compound, space group, method, surface energy [J/m2]
Fe7Co2(01-12) surface, "P-3m1, no. 164", r²SCAN, 2.70